DFT results

Compound; Space group; Method; Remark; E_f [eV per atom]
Pb2CdSnTe4; R3m; r²SCAN; -; -0.4
AuCo7; Fm-3m; LDA; -; 0.2
Sb4Se3; R-3m; vdW-DF-cx; doubtful: it includes the strain energy of another functional's geometry; -0.2
CaAl2Se2S2; P-4; PBEsol; -; -1.3
Co4Ru2MoNb; Cmmm; PBEsol; -; -0.1
SnNiCr; F-43m; MS-PBEl; "not the ground state; doubtful"; 0.1
In2AsSb; R3m; PBEsol; -; -0.1
HgCu2SiSeTe3; Cm; N12; -; -0.1